Computed values

tetragonal RhCu2Al7 [P4/mnc] | r2SCAN | shear modulus: 75 GPa | Young's modulus: 188 GPa
Ti4AlN2 [Cmcm] | r2SCAN | shear modulus: 120 GPa | Young's modulus: 295 GPa
orthorhombic YPt2Si [Pnma] | r2SCAN | shear modulus: 56 GPa | Young's modulus: 149 GPa
monoclinic Zn2Si2AsP3 [C2] | r2SCAN | shear modulus: 57 GPa | Young's modulus: 141 GPa
rhombohedral NaY(SeO3)2 [R3] | r2SCAN+rVV10 | shear modulus: 25 GPa | Young's modulus: 61 GPa
L12 yttrium trialuminide | r2SCAN | shear modulus: 70 GPa | Young's modulus: 165 GPa
Mn5Fe4O12 [P-1] | r2SCAN+U | shear modulus: 59 GPa | Young's modulus: 157 GPa
triclinic magnesium metavanadate [P-1] | r2SCAN+U | shear modulus: 54 GPa | Young's modulus: 135 GPa
Sc2TiN3 [Immm] | r2SCAN | shear modulus: 186 GPa | Young's modulus: 443 GPa
cubic GeSi7 [I-43m] | r2SCAN | shear modulus: 67 GPa | Young's modulus: 163 GPa
Li6Ir2Zn [R-3m] | r2SCAN | shear modulus: 29 GPa | Young's modulus: 77 GPa
cubic MgCr4Se8 [F-43m] | r2SCAN | shear modulus: 20 GPa | Young's modulus: 52 GPa
LiSrGa4 [P-6m2] | r2SCAN | shear modulus: 28 GPa | Young's modulus: 71 GPa
MgAl10O16 [Cm] | r2SCAN | shear modulus: 111 GPa | Young's modulus: 282 GPa
monoclinic MgGe(PO4)2 [C2/m] | r2SCAN | shear modulus: 79 GPa | Young's modulus: 187 GPa
tetragonal Cd4TeSeS2 [I-42m] | r2SCAN | shear modulus: 16 GPa | Young's modulus: 42 GPa